Computed values

Compound  Symmetry  Case  Theory  Result
RaPbS2O8  Pmc21, no. 26  -  r2SCAN  ΔH_f -1.99 eV/atom
Al3GdSrO7  Cmm2, no. 35  -  r2SCAN  average spin moment per Gd atom including induced moments 7 μB
Y2IrPdAl4  Amm2  -  r2SCAN  nearest-neighbour bond length d(Ir–Al) 2.54 Å; nearest-neighbour bond length d(Pd–Al) 2.55 Å; nearest-neighbour bond length d(Y–Ir) 2.88 Å; nearest-neighbour bond length d(Y–Pd) 2.88 Å
BeRu2V  P4/mmm, no. 123  99Ru Mössbauer spectrum  r2SCAN  ruthenium isomer shift referenced to metallic ruthenium -0.06 mm/s; e²qQ for Ru -0.40 mm/s; electric field gradient V_zz at Ru -5.17 ×10²¹ V/m²; electric field gradient asymmetry η at the ruthenium nucleus 0.00
Sn2CeRbCl8  C2/m, no. 12  -  HSE06  theoretical E_g (direct) 4.41 eV
GaYPo2  R-3m, no. 166  -  r²SCAN+rVV10  nearest-neighbour bond length d(Y–Po) 3.17 Å; nearest-neighbour bond length d(Ga–Po) 3.23 Å
CaYAl4  F-43m  -  r2SCAN  V/N 20.6 Å^3/atom
Ag3Au12In  P-6m2  -  r2SCAN  optical dielectric constant (real part, 633 nm) -16; ε″(633 nm) 5.5
Ag2LaCa  P4/mmm, no. 123  -  r2SCAN  ΔH_f -0.28 eV/atom
Mn3AsO8  P63mc, no. 186  -  r²SCAN+U  magnetic moment 0.83 μB/atom
In2Mg  Immm, no. 71  -  r2SCAN  orbital-resolved DOS at E_F for In 5s (eV⁻¹ per In atom) 0.12; orbital-resolved DOS at E_F for In 5p (eV⁻¹ per In atom) 0.35
ScHfTi  Cmcm  -  r2SCAN  mean Sc Bader volume 14.9 Å3; mean Hf Bader volume 29.8 Å3; mean Ti Bader volume 18.8 Å3